Q: What does GGA-PBE give for HfTa2Si6 (space group C222, No. 21) (remark: doubtful: it includes the strain energy of another functional's geometry)?
A: The energy of formation is -0.49 eV/atom.

Q: What does AM05 give for K8TiPbO8 (space group P1, No. 1)?
A: The energy of formation is -1.80 eV/atom.

Q: What does rev-vdW-DF2 give for Sn3S2 (space group P21/m, No. 11)?
A: The energy of formation is -0.31 eV/atom.

Q: What does MACE-MPA-0+D3(BJ) (machine-learned potential) give for HgMgSeTe (space group R3m, No. 160)?
A: The energy of formation is -0.58 eV/atom.

Q: What does LDA give for HfZrSn2S8 (space group Pm, No. 6) (remark: doubtful: it includes the strain energy of another functional's geometry)?
A: The energy of formation is -1.07 eV/atom.

Q: What does LDA give for BAl3P4 (space group Cc, No. 9)?
A: The energy of formation is -0.42 eV/atom.

Task: estimate the optB88-vdW result for Y2Sc3In3N8 (space group Cmm2, No. 35) (remark: doubtful: it includes the strain energy of another functional's geometry).
Answer: energy of formation -1.22 eV/atom

Task: estimate the RPBE result for Li2PdPt2SN8 (space group C2/m, No. 12) (remark: doubtful: it includes the strain energy of another functional's geometry).
Answer: energy of formation 0.86 eV/atom